Simulation summary

Calculations on La4As3 (I-43d) with GGA-PBEsol yield a V/N of 27 Å^3/atom.
With GGA-PBE, we obtain for InAlN2 (Pmn21) (+1.5% biaxial strain in the (001) plane) a V/N of 13 Å^3/atom.
With r²SCAN, we obtain for NaBaHfBiO6 (I-4m2) a computed energy band gap of 2.0 eV.
With GLLB-SC, we obtain for monoclinic Ta$_3$VO$_{10}$ (Pm) ((001) biaxial strain, ε = -1%) a directionally averaged hole effective mass (harmonic mean) of 2.997 m0.